ordered Sn0.25Si0.75O2 (space group C2/m), (010)-plane biaxial strain: +2%, cell clamped out of plane by rigid-ion Morse (force field) -> E(ε) − E(0) 13.16 meV/atom, mean biaxial stress (tension positive) 10.78 GPa